Calculated properties

transition-state theory on r2SCAN+rVV10 run on bare Ir(111), inhibitor layer of aniline (bound by aniline → aniline*), 1.59 nm² cell, 0.6 molecules per nm² (remark: this method missed its lab check on layers' densities and losses) finished: log10(k_des/s⁻¹) for molecular desorption at 150 °C = -14.7, log10(k_des/s⁻¹) for molecular desorption at 250 °C = -7.9, log10(k_des/s⁻¹) for molecular desorption at 350 °C = -3.4, log10(k_des/s⁻¹) for molecular desorption at 450 °C = -0.1
r2SCAN on HSE06 geometries run on rutile (titanium dioxide), Fe incorporated on the Ti sublattice, charge +2, spin 2, about Cs symmetry, nucleus: O with 1 Fe at 1.85 Å and 2 Ti at 1.97 to 1.99 Å, 1.85 Å from the atom with the most spin finished: ¹⁷O quadrupolar coupling constant C_Q = -5.54 MHz, spin density integrated over the atom's Voronoi cell = 0.019 electrons
r2SCAN+rVV10 run on single Ni atom adsorbed at a close-packed step of Mo(110) (remark: the slab's magnetism may be an artefact) finished: distance to the nearest Mo atom at the step's foot = 2.35 Å, Bader net atomic charge at the bottom of the step = -0.47 e, absolute Hirshfeld spin magnetic moment at the base of the step = 0.01 μ_B
ωB97M-V/SMD//B3LYP-D4 with no outer waters run on Al(C2O4)2(H2O)2⁻ (aq), octahedral, singlet, ligand bound by 4 carboxyl O; ligand, in any protonation state: oxalate finished: orbital energy of the HOMO = -10.023 eV, energy of the lowest unoccupied molecular orbital (which may be diffuse) = 0.649 eV, continuum-model energy of solvation = -417.4 kJ/mol, dipole moment relative to the centre of mass = 20.83 D
B2GP-PLYP-D3(BJ)//ωB97X-D3(BJ) run on gas-phase dissociative ionization e⁻ + AlH(OiPr) → AlH⁺ + OiPr + 2 e⁻ (remark: not checked against measurements) finished: thermochemical reaction threshold ΔE(0 K) = 11.69 eV
HSE06 on r2SCAN+rVV10 geometries run on unsupported (110) nanosheet comprising 8 cationic layers of t-Hf0.5Zr0.5O2 (P42/nmc), orientation referred to a 3.6 Å × 3.6 Å × 5.2 Å cell, cation planes alternately Hf and Zr, 2 surface O per 26 Å² on each face replaced with 2 F apiece (remark: not checked against measurements; it may have no barrier to the lower form; only metastable; the k-mesh can miss a band edge) finished: χ (from bulk CBM, face with higher E_vac) = 3.10 eV, electron affinity from the bulk CBM at the surface with the lower vacuum level = 3.02 eV
r2SCAN+rVV10 run on Pca2₁ HfO2 with 3.12% Sr on cation sites, compensated by vacancies on 1.56% of O sites, (001) film, ε_xx = ε_yy = -3%, single SQS cell (Hf31SrO63) finished: average Bader charge per Sr atom = 1.58 e, average Bader charge per Hf atom = 2.71 e, average Bader charge per O atom = -1.36 e
CCSD(T)//ωB97X-D3(BJ) run on the gas-phase dissociative electron attachment e⁻ + In(NCO)2 → In(NCO) + NCO⁻ (remark: not checked against measurements) finished: thermochemical reaction threshold ΔE(0 K) = -1.90 eV
r2SCAN+rVV10 run on monoclinic (P21/c) Hf0.5Zr0.5O2 with Ba on 6.25% of the cation sites and compensating vacancies on 3.12% of the O sites, clamped to the polar phase's (111) plane at +2% biaxial strain, in its own lowest orientation, one quasi-random Hf15Zr15Ba2O62 cell finished: Born effective charge Z* of Ba (average) = 2.89 e, Born effective charge Z* of Hf (average) = 5.17 e, Born effective charge Z* of Zr (average) = 5.22 e, Born effective charge Z* of O (average) = -2.61 e
DD-PBE0 on HSE06 geometries run on α-quartz silica, interstitial F paired with P incorporated on the Si sublattice, charge state +1, total spin 1/2, approximate point group C1 (remark: HSE06, which gave the structure, may spread the hole too far) finished: total spin population on the F atoms = 0.00 electrons, total spin population on the O atoms = 1.01 electrons, total spin population on the P atoms = 0.00 electrons, total spin population on the Si atoms = -0.01 electrons
PBEsol ΔSCF on r2SCAN+rVV10 geometries run on clean (110)-oriented RuAl surface, surface Al atom (bonded to 6 Ru and 3 Al, and to N, C and Co of the adsorbate; 0.2 Å below the adsorbate-free surface's top heavy atom) beside intact adsorbed Co(CO)3(NO), at a coverage of 1.00/nm² (remark: its lab check passed, but had no case like this; at best metastable, as a reacted form is lower) finished: Al 2p3/2 chemical shift referenced to the substrate's own Al 2p3/2 line = 0.75 eV
r²SCAN run on interstitial C near the interface of SiO2 on 4H-SiC(11-20), 0.9 Å into the amorphous SiO2 from interface 1, bonded to 1 C + 2 Si at charge +2, bonded to 1 C + 2 Si at charge -2 (remark: one site in one model; includes a wider rearrangement of the stack; the defect moves or rebonds away from this site; not converged with the cell's size; the same calculation in HSE06 missed its lab check) finished: E(-1/-2) − E_V in terms of the 4H-SiC valence band edge = 2.48 eV